First-principles data

Within r²SCAN+U+rVV10, (NH₄)₂TiF₅ (Pnma) is found to have an average volume of nitrogen atoms by Bader partitioning of 14.3 Å^3, an average volume of hydrogen atoms by Bader partitioning of 2.4 Å^3, an average volume of titanium atoms by Bader partitioning of 8.1 Å^3 and an average volume of fluorine atoms by Bader partitioning of 15.0 Å^3.

Within r²SCAN, La₆O₅N (C2/m) is found to have a reflectance (λ = 450 nm) of 8 %, a reflectance (λ = 550 nm) of 68 %, a reflectance (λ = 633 nm) of 76 % and a reflectance (λ = 650 nm) of 78 %.

Within r²SCAN+rVV10, Cs₄GeSb₂Cl₁₂ (R3̄m) is found to have a Sb–Cl nearest-neighbor distance of 2.50 Å, a Ge–Cl nearest-neighbor distance of 2.60 Å and a Cs–Cl nearest-neighbor distance of 3.69 Å.

Ti2I5Br (Amm2) was studied in HSE, where its size of the largest magnetic moment inside any titanium atomic sphere equals 0.83 Bohr magnetons.

Within r²SCAN+U, Fe6OF11 (P1) is found to have a Fe–O nearest-neighbor distance of 1.81 Å and a Fe–F nearest-neighbor distance of 1.98 Å.

C₂H₆ClCuN₇ (P2₁/c) was studied in HSE, where its calculated bandgap energy equals 2.74 eV.

Within r²SCAN, SmMo₂O₇F (P2/c) is found to have an effective mass of electrons of 3.70 mₑ.

Within r²SCAN, Co3Al4 (R-3m) is found to have a real relative permittivity (n² − k²) at 633 nm of 6.9 and an imaginary permittivity ε″ at 633 nm of 15.